Computed values

Zn<sub>4</sub>Te<sub>3</sub>Se [P-43m] | LDA (remark: without LO-TO splitting) | maximum zone-center phonon frequency (no LO-TO splitting) 199 cm-1